First-principles data

At the r2SCAN+rVV10 level, a C atom (in C4H12NSi; bonded to 2 H, N and C; C-N 1.48 Å, C-C 1.52 Å) of the adsorbed product of the step O-H* + SiH2(NEt2)2 → O-SiH2(NEt2)* + HNEt2 on hydroxylated m-HfO2(-111) termination (per nm²: 2.3 terminal OH, 2.3 μ-OH, 2.3 H2O) (surface concentration Γ = 0.76 nm⁻²) (remark: the product may have lower forms) shows a shortest bond length C-H of 1.09 Å, a longest bond length C-H of 1.10 Å and a height above the adsorbate-free surface's top heavy atom of 1.7 Å.
At the RPBE level, an O vacancy near the HfO2/SiO2/Si0.75Ge0.25(001) interface (Si0.75Ge0.25 strained to Si) (0.3 Å into the Si0.75Ge0.25 from interface 1, the upper (001) face of Si0.75Ge0.25 against SiO2, total charge 0, reaction: Si-Si + H2S → Si-SH + H-Si) (remark: one path at one site in one model; an end point may not be fully relaxed; more than one step, with one saddle converged; not checked against measurements) shows a forward barrier of 1.64 eV.